First-principles data

Q: What does ωB97M-V//r2SCAN+rVV10 give for the reaction N-[C4H8O]* + Mo(NtBu)2(NMe2)2 → N-Mo(NtBu)2(NMe2)* + [C4H8O]NMe2* (Mo(NtBu)2(NMe2)2 = bis(tert-butylimido)bis(dimethylamido)molybdenum) at a full inhibitor layer of butanal (bound by butanal → C4H8O*; 0.9 per nm²) on amorphous Si3N4, surface groups: 4.3 NH2/nm² + 4.3 NH/nm² (1.16 nm² cell) (remark: not checked against measurements; crowded by its periodic images; from a constrained structure, not a true saddle; its edge-sharing tetrahedra may be unusually reactive; one patch of a glass that a learned potential made; the slab has a lower form)?
A: The ΔE‡ (from the adsorbed state) is 5.54 eV.

Q: What does ωB97M-V//r2SCAN+rVV10 give for the reaction O-H* + SiH3Cl → O-SiH2Cl* + H2 on amorphous SiO2 with 4.1 OH per 100 Å² of surface (1.45 nm² cell) (remark: r2SCAN+rVV10 missed its lab check on barriers; one patch of a glass that a learned potential made; the slab has a lower form)?
A: The ΔE‡ (from the adsorbed state) is 1.32 eV and the transition-state energy referenced to the reactants at infinite separation is 0.73 eV.

Task: estimate the r2SCAN on r2SCAN+rVV10 geometries result for the reaction Si-O + NH3 → Si-NH2 + H-O of one molecule with one Si-O bond in a-Si4O5N2 (at one 1.67 Å bond picked for a low transition state and for a low product, with the attacked Si bonded to 3 O and 1 N, and the leaving O to 2 Si at an angle of 91° to the bond) (remark: barely checked against measurements; a learned potential made the glass; other bonds change too; probably about 0.2 eV too low, to judge by coupled cluster on molecules; the highest of 2 saddles; the molecule is no longer intact at the start).
Answer: E_act with respect to the molecule's most favorable state next to the bond 0.93 eV

Task: estimate the rev-vdW-DF2//r2SCAN+rVV10 result for the reaction PHC(CH3)3* → PH* + H* + CH2C(CH3)2(g) (β-hydride elimination; the group's β H atom goes to a surface Si atom that is three or more bonds from its site) at the two atoms of one dimer (Si-PHC(CH3)3 and Si-H) on otherwise bare Si(001)-(2×1) (2.36 nm² cell) (remark: not checked against measurements; the surface rearranged as it relaxed).
Answer: activation barrier 1.66 eV and reverse barrier from the adsorbed products 1.31 eV

Q: What does HSE06-D3(BJ)//r2SCAN+rVV10 give for the etch step CF4(g) → CF3 (on 1 O) + F (on 1 Hf) (CF4 breaking its C-F bond) on bare amorphous HfO2 (1.19 nm² cell) (remark: not checked against measurements; one patch of a glass that a learned potential made)?
A: The ΔE‡ relative to the adsorbed state is 1.92 eV, the energy of the TS referenced to the separated reactants is 1.58 eV, the activation barrier in the reverse direction is 3.60 eV and the overall activation barrier (maximum energy increase from any state to a subsequent one) is 1.92 eV.

Task: estimate the rev-vdW-DF2//r2SCAN+rVV10 result for the reaction Cl* + H* → HCl(g) (recombinative desorption) at the two atoms of one dimer (Ge-Cl and Ge-H) on otherwise bare Ge(001)-(2×1) (2.56 nm² cell) (remark: r2SCAN+rVV10 missed its lab check on barriers).
Answer: activation barrier 1.39 eV, reverse barrier from the adsorbed products 0.04 eV and overall energy barrier including desorption (largest rise from any state to a later one) 1.59 eV

Task: estimate the rev-vdW-DF2//r2SCAN+rVV10 result for the reaction Ru(C5H5)* + H2 → RuH* + CpH on TiN(111), with a full layer of O in the places of the next N, and H on one O in three, carrying the product of O-H* + RuCp2 → O-Ru(C5H5)* + CpH (0.93 nm² cell) (remark: not checked against measurements; a higher saddle may lie on the way; an unconfirmed saddle; its electronic state is in doubt; the saddle covers only an earlier part of the step).
Answer: ΔE‡ (from the adsorbed state) 2.00 eV and transition-state energy referenced to the reactants at infinite separation 1.89 eV

Task: estimate the r2SCAN+rVV10 result for the reaction AlMe2* → AlMe* + Me* (further dissociation; following AlMe3 → AlMe2* + Me*; the grafted Al is bonded to two O of the surface) on bare amorphous InGaZnO4 (1.16 nm² cell) (remark: not checked against measurements; one patch of a glass that a learned potential made).
Answer: activation barrier 0.33 eV and ΔE‡_rev 0.83 eV